Q: What does WC give for BiSb (bismuth antimonide) (space group F-43m)?
A: The density of states within about 0.2 eV of the Fermi level is 0.502 states/eV per atom.